DFT results

Compound & Space group & Functional & Remark & Result \\
\hline
Ti$_{15}$CuO$_{32}$ & C2/m, no. 12 & r2SCANh & the magnetic order is undecided & magnetization M 0.1 μB per atom \\
Be$_4$Zn$_2$CdMgTe$_8$ & P-4, no. 81 & r²SCAN & - & bulk elastic modulus 51 GPa \\